Calculated properties

| Compound | Symmetry | Case | Functional | Remark | E_surf [J m-2] |
|---|---|---|---|---|---|
| BiSc2Se (10-10) | R-3m, rhombohedral | t_film = 4.6 Å | HSE06 | doubtful: it includes the strain energy of another functional's geometry | 0.65 |
| Pd6La2P (0001) | R-3m, rhombohedral | t_film = 17.0 Å | HSE06 | doubtful: it includes the strain energy of another functional's geometry | 0.90 |
| Al3Co2Ru (110) | P4/mmm, tetragonal | t_film = 8.2 Å | LDA | doubtful: it includes the strain energy of another functional's geometry | 2.72 |
| AgBSe2 | I-42d | (110) surface, 8.0 Å film | PBEsol | - | 0.22 |